First-principles data

r2SCAN meta-GGA predicts that intermetallic Hf₂PdAl₈ (P4/mmm, no. 123) has a states at the Fermi level per eV per atom of its element (Hf 5d) of 0.66, a states at the Fermi level per eV per atom of its element (Pd 4d) of 0.12 and a states at the Fermi level per eV per atom of its element (Al 3p) of 0.20.
r2SCAN meta-GGA predicts that TiSb₂ (titanium antimonide) (Pnma, no. 62) has a states at the Fermi level per eV per atom of its element (Ti 3d) of 0.45, a states at the Fermi level per eV per atom of its element (Sb 5s) of 0.014 and a states at the Fermi level per eV per atom of its element (Sb 5p) of 0.079.